Sn$_3$GeSi$_2$ (I$\bar{4}$m2, tetragonal)
functional: SCAN
volume: 27.7 Å³/atom

RbMgCrCl$_6$ (P312, trigonal), spins ferromagnetic
functional: r²SCAN
volume: 28.1 Å³/atom